First-principles data

* H migration along the hcp Ru (11$\bar{2}$1)[1$\bar{1}$00] symmetric tilt GB: RPBE (remark: the same calculation in r2SCAN missed its lab check) diffusion activation energy along [1$\bar{1}$00], including any defect formation 0.46 eV, diffusion activation energy along [11$\bar{2}$$\bar{6}$], including any defect formation 0.46 eV, activation energy in the easiest direction minus the bulk value -0.04 eV, activation energy of the triple product sδD_gb minus that of bulk diffusion (easiest direction) -0.03 eV
* sulfur grain-boundary diffusion along the CSL Σ5 (210)[001] symmetric tilt boundary in face-centred cubic iridium: RPBE (remark: the same calculation in r2SCAN missed its lab check) diffusion activation energy along [001], including any defect formation 1.56 eV, diffusion activation energy along [1$\bar{2}$0], including any defect formation 1.84 eV, activation energy in the easiest direction minus the bulk value -1.06 eV, activation energy of the triple product sδD_gb minus that of bulk diffusion (easiest direction) -2.84 eV
* bulk diffusion of Pb in fcc Rh: RPBE (remark: the same calculation in r2SCAN missed its lab check) E$_a$ (diffusion, incl. any defect formation) 3.00 eV